We ran DFT-HSE06 on BaGeAs2O8 (C2/m) ((001)-plane biaxial strain: +1.6%) and found that its calculated band gap is 4.79 eV. We ran DFT-PBEsol on AlGa3Sn4O14 (P1) (lattice parameters set to AlGa3Ge4O14 values) (remark: doubtful: a control may not isolate what it is meant to, or may not be quite as described) and found that its direction-averaged hole mass mh (harmonic mean) is 6.067 m₀. When In4Te2SeS (R3m) is calculated with HSE06+D3(BJ), the bulk modulus K is 32 GPa. We ran SCAN+rVV10 on Sr2ScNbO6 (Fm-3m) and found that its direction-averaged hole mass mh (harmonic mean) is 1.290 m₀. When Ba2ScNbO6 (Amm2) ((010)-plane biaxial strain: -3%) is calculated with DFT-HSE06, the calculated band gap is 2.36 eV. When ZrNi2Ge (P6_3/mmc) (+2.4% biaxial strain parallel to (0001), zero out-of-plane strain) is calculated with MS-PBEl, the electronic DOS in a window of about ±0.2 eV centered on the Fermi energy is 0.670 states/eV per atom. We ran HSE06+D3(BJ) on Zr3Se5Te (R3) and found that its calculated direct band gap is 1.529 eV. We ran DFT-HSE06 on Ba2Cu2AsSbF2 (P4mm) ((001)-plane biaxial strain: -1.2%) and found that its calculated band gap is 0.00 eV.